[r2SCAN+rVV10] a (110) superlattice of perovskite SrTiO3 and BaZrO3, 2 and 2 cation planes in turn, stress-free (remark: not checked against measurements): energy of formation from the perovskites, 0.5 SrTiO3 + 0.5 BaZrO3 = 145.1 meV per formula unit